Computed values

According to DFT-r2SCAN, an isolated sheet of phosphorus has an E_vac − E_VBM of 6.40 eV.
At the PET-OMat-S (machine-learned potential) level, an intermetallic Fe₅Co₂(110) slab (C2/m, No. 12) (film thickness 7.7 Å) shows a surface energy γ of 2.64 J/m².
At the LDA (VWN) level, an intermetallic LaBi₃(111) slab (Pm-3m, No. 221) (film thickness 5.8 Å) (remark: doubtful: it includes the strain energy of another functional's geometry) shows a surface energy γ of 0.65 J/m².
At the DFT-HSE06 level, ordered Hf₀.₅Ti₀.₅S₂ (P2/m, No. 10) shows a calculated lowest direct band-gap energy E_dir of 1.031 eV.